Calculations on a C atom (bonded to 3 H and C; 4.3 Å above the adsorbate-free surface's top heavy atom; one of 2 alike) of intact adsorbed SiH3(NiPr2) on bare (0001)-oriented β-Si$_3$N$_4$ surface (adsorbed at a surface density of 0.67 × 10¹⁴ per cm²) with HSE06 ΔSCF on r²SCAN+rVV10 geometries (remark: not checked against measurements; the surface is metastable, as it has a lower form; at best metastable, as a reacted form is lower) yield a C 1s BE shift (reference: C attached to C and 3 H in SiH$_3$(NiPr$_2$) vapor) of 0.90 eV. Calculations on a C atom (in C4H12NSi; bonded to N and 3 C) of the adsorbed product of the step O-H* + SiH2(NHtBu)2 → O-SiH2(NHtBu)* + tBuNH2 on amorphous SiO2 with 4.1 OH per nm² (coverage 0.69 per nm²) with HSE06 ΔSCF on r²SCAN+rVV10 geometries (remark: not checked against measurements; one small patch, and a learned potential made the glass; the surface is metastable, as it has a lower form; the product may have lower forms) yield a core-level C 1s binding-energy shift (relative to C bonded to N and 3 C in gaseous SiH2(NHtBu)2) of 0.18 eV. Calculations on a C atom (bonded to 3 C and Pt) of intact adsorbed Pt(MeCp)Me3 on bare monoclinic HfO2(-111) (coverage 0.76 per nm²) with HSE06 ΔSCF on r²SCAN+rVV10 geometries (remark: not checked against measurements) yield a core-level C 1s binding-energy shift (relative to C bonded to 3 C and Pt in gaseous Pt(MeCp)Me3) of -0.02 eV. With r²SCAN ΔSCF on r²SCAN+rVV10 geometries, we obtain for a C atom (bonded to H, 2 C and Zr; one of 2 alike) of intact adsorbed ZrCp(NMe2)3 on OH-terminated m-ZrO$_2$($\bar{1}$11) (4.5 bridging OH nm⁻²) (adsorbed at a surface density of 0.75 × 10¹⁴ per cm²) (remark: not checked against measurements; partly dissociated, with a bond stretched by over 18%; a bond of the surface opens) a shift in C 1s binding energy relative to the C with H, 2 C and Zr neighbours in gaseous ZrCp(NMe2)3 of -1.54 eV, an initial-state part of the C 1s shift (relative to C bonded to H, 2 C and Zr in gaseous ZrCp(NMe2)3) of -0.55 eV and a final-state (screening) part of the C 1s shift (relative to C bonded to H, 2 C and Zr in gaseous ZrCp(NMe2)3) of -0.99 eV. With PBEsol ΔSCF on r²SCAN+rVV10 geometries, we obtain for a C atom (in a molecule with no bond to the surface; bonded to 3 H and Al; one of 3 alike) of intact adsorbed Al2Me6 on hydroxylated (0001) surface of α-Al$_2$O$_3$ with a bridging OH density of 15.3 nm⁻² (adsorbed at a surface density of 0.73 × 10¹⁴ per cm²) (remark: not checked against measurements; partly dissociated, with a bond stretched by over 18%) a core-level C 1s binding-energy shift (relative to C bonded to 3 H and Al in gaseous Al2Me6) of -1.80 eV. Calculations on a C atom (in C3H8N; bonded to 3 H and C) of the adsorbed product of the step Zr(NEtMe)4 → Zr(NEtMe)3* + NEtMe* on pristine TiN(100) (adsorbed at a surface density of 0.86 × 10¹⁴ per cm²) with PBEsol ΔSCF on r²SCAN+rVV10 geometries (remark: not checked against measurements; the product may have lower forms; the hole is probably overscreened in this small cell) yield a core-level C 1s binding-energy shift (relative to C bonded to 3 H and C in gaseous Zr(NEtMe)4, after adding the adsorbate-free surface's work function) of -1.47 eV. Calculations on a C atom (bonded to H and 2 C, and to Ir of the surface) of intact adsorbed (1,5-cyclooctadiene)(ethylcyclopentadienyl)iridium on bare Ir(111) (coverage 0.63 per nm²) with PBEsol ΔSCF on r²SCAN+rVV10 geometries (remark: not checked against measurements; partly dissociated, with a bond stretched by over 18%) yield a core-level C 1s binding-energy shift (relative to C bonded to H, 2 C and Ir in gaseous Ir(EtCp)(cod), 1.44, 1.51 and 2.10 Å from its heavy neighbours, after adding the adsorbate-free surface's work function) of -0.05 eV. With r²SCAN ΔSCF on r²SCAN+rVV10 geometries, we obtain for a C atom (in C6H7; bonded to 3 C, and to Ni of the surface) of reacted Pt(MeCp)Me3 (split into C2H6Pt (on Ni and Si), C6H7 (on Ni and Si) and CH3 (on Si)) on bare (010) surface of NiSi (space group Pnma, b < a and b < c) (adsorbed at a surface density of 0.89 × 10¹⁴ per cm²) (remark: not checked against measurements; the thin slab distorts; the surface is metastable, as it has a lower form; other products may be lower) a core-level C 1s binding-energy shift (relative to C bonded to 3 C and Pt in gaseous Pt(MeCp)Me3, after adding the adsorbate-free surface's work function) of -1.26 eV, an initial-state part of the C 1s shift (relative to C bonded to 3 C and Pt in gaseous Pt(MeCp)Me3, after adding the adsorbate-free surface's work function) of 0.97 eV and a final-state (screening) part of the C 1s shift (relative to C bonded to 3 C and Pt in gaseous Pt(MeCp)Me3, after adding the adsorbate-free surface's work function) of -2.23 eV. Calculations on a C atom (bonded to 2 H, O and C) of intact adsorbed BuOH on adsorbate-free Co(0001) (adsorbed at a surface density of 1.19 × 10¹⁴ per cm²) with PBEsol ΔSCF on r²SCAN+rVV10 geometries (remark: not checked against measurements) yield a core-level C 1s binding-energy shift (relative to C bonded to 2 H, O and C in gaseous BuOH, after adding the adsorbate-free surface's work function) of -0.65 eV. Calculations on a C atom (in C12H31MoN4, which has no bond to the surface; bonded to 3 H and N; C-N 1.48 Å; one of 3 alike) of reacted Mo(NtBu)2(NMe2)2 (turned into C12H31MoN4 (with H from the slab, with no bond to the surface)) on Ru(0001), with a full layer of H in fcc hollows (coverage 0.63 per nm²) with RPBE ΔSCF on r²SCAN+rVV10 geometries (remark: not checked against measurements; other products may be lower; a charge-transfer final state, so the main line may lie higher) yield a core-level C 1s binding-energy shift (relative to C bonded to 3 H and N in gaseous Mo(NtBu)2(NMe2)2, after adding the adsorbate-free surface's work function) of 0.72 eV. Calculations on a C atom (bonded to O and 2 C) of intact adsorbed hexafluoroacetylacetone (enol) on bare AlN(10-10) (coverage 1.08 per nm²) with HSE06 ΔSCF on r²SCAN+rVV10 geometries (remark: not checked against measurements; at best metastable, as a reacted form is lower; less sure, as electrons probably drifted into a level that the hole pulls down) yield a C 1s core-level shift vs. gas-phase hexafluoroacetylacetone (reference C bonded to O and 2 C, 1.23, 1.43 and 1.54 Å from its non-H neighbours) of -2.82 eV.